formula & symmetry & case & theory & result \\
\hline
PtCoNi2Ge2Si2 & Pm & -1% biaxial strain in the (010) plane & GGA-PBEsol & longest Ni bond length in the first coordination shell 2.801 Å; out-of-plane strain normal to (010) 1.376 % \\
CoPt3Ni2Cu6 & Pmm2 & +1.2% biaxial strain in the (100) plane & GGA-PBEsol & longest Ni bond length in the first coordination shell 2.664 Å; out-of-plane strain normal to (100) -0.986 % \\
PbNiCl4 & C2/m & -1.5% biaxial strain in the (100) plane & rev-vdW-DF2 & longest Ni bond length in the first coordination shell 2.439 Å; out-of-plane strain normal to (100) 1.763 % \\
RuCoNiSi6 & Imm2 & at 4 GPa & GGA-PBEsol & longest Ni bond length in the first coordination shell 2.331 Å; volumetric strain -2.064 % \\
rammelsbergite (NiAs2) & Pnnm & +2.4% uniaxial strain along [010] & GGA-PBEsol & longest Ni bond length in the first coordination shell 2.373 Å; mean transverse normal strain -0.569 % \\
Fe4Co3Ni & Cmmm & +1.5% uniaxial strain along [010] & GGA-PBE & longest Ni bond length in the first coordination shell 2.857 Å; mean transverse normal strain -0.636 % \\
orthorhombic dinickel germanide & - & -2.25% biaxial strain in the (001) plane & GGA-PBE & longest Ni bond length in the first coordination shell 2.804 Å; out-of-plane strain normal to (001) 2.805 % \\
PtNi3Si4 & Cmc21 & +0.8% uniaxial strain along [010] & GGA-PBE & longest Ni bond length in the first coordination shell 2.811 Å; mean transverse normal strain -0.247 % \\
PdNiGe2 & Pmn21 & +1% uniaxial strain along [001] & GGA-PBE & longest Ni bond length in the first coordination shell 2.942 Å; mean transverse normal strain -0.351 % \\
MoPt2-type VNi2 & - & - & GGA-PBEsol & longest Ni bond length in the first coordination shell 2.518 Å \\
Ni3Sn4 & C2/m & at 1.5 GPa & GGA-PBE & longest Ni bond length in the first coordination shell 2.766 Å; volumetric strain -1.473 % \\
Co2Ni3Si10 & Immm & - & GGA-PBE & longest Ni bond length in the first coordination shell 2.355 Å \\
FePtPdNi & Pmm2 & - & GGA-PBE & longest Ni bond length in the first coordination shell 2.706 Å \\
Fe5Ni & Cmmm & -0.75% biaxial strain in the (001) plane & GGA-PBE & longest Ni bond length in the first coordination shell 2.491 Å; out-of-plane strain normal to (001) 0.588 % \\
RuPdNi2Ge4 & Pm & -0.75% biaxial strain in the (001) plane & GGA-PBEsol & longest Ni bond length in the first coordination shell 2.604 Å; out-of-plane strain normal to (001) 0.821 % \\
Ni4GeSi3 & Pm & +0.75% uniaxial strain along [001] & DFT-LDA & longest Ni bond length in the first coordination shell 2.732 Å; mean transverse normal strain -0.219 % \\
Fe2Ni5 & C2/m & +1.5% biaxial strain in the (001) plane & GGA-PBEsol & longest Ni bond length in the first coordination shell 2.529 Å; out-of-plane strain normal to (001) -1.502 % \\
Ni2GeSi & Pmc21 & +3% biaxial strain in the (001) plane & GGA-PBEsol & longest Ni bond length in the first coordination shell 2.850 Å; out-of-plane strain normal to (001) -2.562 % \\
FeNiCdZn & Pmm2 & - & GGA-PBE & longest Ni bond length in the first coordination shell 2.961 Å \\
NiCrO4 & Cmcm & +0.8% biaxial strain in the (001) plane & DFT-LDA & longest Ni bond length in the first coordination shell 1.970 Å; out-of-plane strain normal to (001) -0.712 % \\
Zr2NiZnGe2 & Immm & -2.4% biaxial strain in the (010) plane & GGA-PBEsol & longest Ni bond length in the first coordination shell 2.965 Å; out-of-plane strain normal to (010) 1.957 % \\
NiCu4 & C2/m & -1.5% biaxial strain in the (001) plane & GGA-PBE & longest Ni bond length in the first coordination shell 2.546 Å; out-of-plane strain normal to (001) 1.742 % \\
Fe4Ni3 & Immm & -2.4% biaxial strain in the (001) plane & GGA-PBEsol & longest Ni bond length in the first coordination shell 2.601 Å; out-of-plane strain normal to (001) 1.715 % \\
Ti2PtNiSi4 & Pm & +0.5% biaxial strain in the (001) plane & DFT-LDA & longest Ni bond length in the first coordination shell 2.369 Å; out-of-plane strain normal to (001) -0.498 % \\